First-principles data

transition-state theory on r²SCAN+rVV10 run on amorphous SiO2 with 4.1 OH per nm², carrying the product of O-H* + Mo(MeCp)(CO)2(NO) → O-Mo(CO)2(NO)* + MeCpH, reaction Mo(CO)2(NO)* + H2 → MoH(CO)2(NO)* + H* (with that H on an atom that held the fragment), 1.45 nm² cell, gas at 10 Pa (remark: not checked against measurements; one patch of a glass that a learned potential made; the product can fall back, so it assumes a further step that takes 1 s; the slab has a lower form; with estimated vibrations) finished: log10 of the site-normalized net reaction rate in s⁻¹ at 150 °C, with competing channels neglected = -18.4, log10 of the site-normalized net reaction rate in s⁻¹ at 250 °C, with competing channels neglected = -17.0, log10 of the site-normalized net reaction rate in s⁻¹ at 350 °C, with competing channels neglected = -16.0, log10 of the site-normalized net reaction rate in s⁻¹ at 450 °C, with competing channels neglected = -15.3
r²SCAN+rVV10 run on Cu₂O(100) with 5.6 bridging OH per nm² (a model of copper's native oxide), carrying the product of O-H* + MoO₂Br₂ → O-MoO₂Br* + HBr, reaction MoO2Br* + H2 → MoHOBr(OH)*, surface cell area 1.43 nm² (remark: the path was followed in a higher electronic state) finished: final-state (FS) bond length of the new H–O bond = 0.96 Å, final-state (FS) bond length of the new Mo–H bond = 1.71 Å
rev-vdW-DF2//r²SCAN+rVV10 run on bare TiN(100), inhibitor layer of benzaldehyde (bound by benzaldehyde → benzaldehyde*), 1.78 nm² cell (remark: r2SCAN+rVV10 missed its lab check on layers' densities and losses; some of the full layer's molecules are radicals) finished: saturation coverage, until sites run out or further molecules gain over 0.5 eV less than the first = 2.8 molecules per nm²
transition-state theory on r²SCAN+rVV10 run on clean W(110), reaction MoCl5 → MoCl4* + Cl* at a full inhibitor layer of FC6H4NH2 (bound by FC6H4NH2 → C6H5NF* + ½ H2; 2.7 per nm²), less one molecule per cell,, 10 Pa gas pressure, 1.48 nm² cell (remark: not checked against measurements; the inhibitors move aside, over an unknown barrier; with estimated vibrations) finished: Arrhenius activation energy of the surface reaction starting from the adsorbed state at 400 °C = 0.35 eV, log10 of the prefactor of the reaction from the adsorbed state in s⁻¹ at 400 °C = 13.2, log10 of the rate constant from the adsorbed state in s⁻¹ at 400 °C = 10.6, log10 k_r (reverse reaction, k_r in s⁻¹) at 400 °C = 2.3, log10 of the reactive sticking probability at 400 °C = 0.0
r²SCAN+rVV10 run on a-HfO₂ (F coverage: 6.7 nm⁻²), reaction [C2H6N]* + MoCl5 → Cl* + [C2H6N]MoCl4 at a full inhibitor layer of (dimethylamino)trimethylsilane (bound by SiMe3(NMe2) + F* → C2H6N* + SiC3H9F; 2.5 per nm²), surface cell area 1.19 nm² (remark: not checked against measurements; one patch of a glass that a learned potential made; other bonds change too; the slab has a lower form) finished: ΔE, separated reactants → separated products = -1.00 eV
transition-state theory on rev-vdW-DF2//r²SCAN+rVV10 run on bare amorphous Al2O3, reaction Ru(tmm)(CO)3 → Ru(tmm)(CO)2* + CO (Ru(tmm)(CO)3 = tricarbonyl(trimethylenemethane)ruthenium) at a full inhibitor layer of aniline (bound by aniline → C6H6N* + H*; 2.7 per nm²), less one molecule per cell,, 1.11 nm² cell, gas at 10 Pa (remark: not checked against measurements; an unconfirmed saddle; one patch of a glass that a learned potential made; with estimated vibrations) finished: log10 of the site-normalized net reaction rate in s⁻¹ at 150 °C, with competing channels neglected = -15.3, log10 of the site-normalized net reaction rate in s⁻¹ at 250 °C, with competing channels neglected = -12.3, log10 of the site-normalized net reaction rate in s⁻¹ at 350 °C, with competing channels neglected = -10.2
transition-state theory on HSE06-D3(BJ)//r²SCAN+rVV10 run on W native oxide, modeled as a-WO₃ with 4.1 OH/nm², reaction C4H10O3P* + H* → C4H10 + HO3P* at a full inhibitor layer of butylphosphonic acid (bound by BuPO3H2 + OH* → PC4H10O3* + H2O; 1.4 per nm²), surface cell area 1.46 nm² (remark: r2SCAN+rVV10 missed its lab check on layers' densities and losses; a lower path may exist; one patch of a glass that a learned potential made; with estimated vibrations) finished: log10 of the forward rate constant in s⁻¹ at 250 °C = -13.8
transition-state theory on optB88-vdW//r²SCAN+rVV10 run on clean Cu(100), MoCl5 adsorbed on a full inhibitor layer of (dimethylamino)trimethylsilane (bound by SiMe3(NMe2) → SiC5H14N* + ½ H2; 2.0 per nm²), surface cell area 1.01 nm² (remark: not checked against measurements; the adsorbed precursor is ionized, so this holds only at about one per cell; with estimated vibrations) finished: Arrhenius E_a for molecular desorption at 400 °C = 1.54 eV, base-10 logarithm of the rate constant for desorption of the intact molecule in s⁻¹ at 250 °C = 1.9, base-10 logarithm of the rate constant for desorption of the intact molecule in s⁻¹ at 400 °C = 5.3, base-10 logarithm of the rate constant for desorption of the intact molecule in s⁻¹ at 550 °C = 7.4
r²SCAN+rVV10 run on dimerized Si(100)-(2×1) slab bearing one OH per dimer along one side of the row and one H per dimer along the other, reaction O-[C3H9Si]* + Hf(NMe2)4 → O-Hf(NMe2)3* + [C3H9Si]NMe2 (Hf(NMe2)4 = tetrakis(dimethylamido)hafnium) at a full inhibitor layer of (dimethylamino)trimethylsilane (bound by SiMe3(NMe2) + H* → SiC3H9* + C2H7N; 3.4 per nm²), surface cell area 1.18 nm² (remark: not checked against measurements; from a constrained structure, not a true saddle) finished: saddle-point energy relative to the isolated reactants = 3.73 eV, ΔE‡ (from the adsorbed state) = 4.31 eV
transition-state theory on r²SCAN+rVV10 run on clean Ru(0001), reaction Ru(tmm)(CO)3 → Ru(tmm)(CO)3* (between the inhibitors; Ru(tmm)(CO)3 = tricarbonyl(trimethylenemethane)ruthenium) at a full inhibitor layer of acetone (bound by acetone → C3H5O* + ½ H2; 4.4 per nm²), less one molecule per cell,, 10 Pa gas pressure, 1.57 nm² cell (remark: not checked against measurements; a lower path may exist; from a constrained structure, not a true saddle; the inhibitors move aside, over an unknown barrier; the top may be a constrained point on the way into the layer; with estimated vibrations) finished: Arrhenius activation energy of the surface reaction starting from the adsorbed state at 250 °C = 0.56 eV, log10 of the prefactor of the reaction from the adsorbed state in s⁻¹ at 250 °C = 12.8, log10 of the rate constant from the adsorbed state in s⁻¹ at 250 °C = 7.4, log10 k_r (reverse reaction, k_r in s⁻¹) at 250 °C = -13.6, log10 of the reactive sticking probability at 250 °C = -4.7
HSE06-D3(BJ)//r²SCAN+rVV10 run on hydroxylated (1̄11) surface of monoclinic ZrO₂, with 4.5 bridging OH groups per nm², reaction O-H* + Ru(cymene)(chd) → O-Ru(cymene)(chd·H)* (Ru(cymene)(chd) = (1,3-cyclohexadiene)(p-cymene)ruthenium), surface cell area 1.33 nm² (remark: not checked against measurements) finished: reaction energy to the adsorbed products, relative to the separated reactants = -0.37 eV
ωB97M-V//r²SCAN+rVV10 run on (0001) facet of wurtzite-type ZnO bearing 5.6 bridging hydroxyl (OH) groups per square nanometer, reaction Ru(tmm)(CO)3 → Ru(tmm)(CO)2* + CO (Ru(tmm)(CO)3 = tricarbonyl(trimethylenemethane)ruthenium) at a full inhibitor layer of (dimethylamino)trimethylsilane (bound by SiMe3(NMe2) + H* → SiC3H9* + C2H7N; 2.8 per nm²), less one molecule per cell,, surface cell area 1.44 nm² (remark: not checked against measurements; from a constrained structure, not a true saddle; the polar slab has an unscreened field) finished: saddle-point energy relative to the isolated reactants = 0.90 eV, ΔE‡ (from the adsorbed state) = 1.80 eV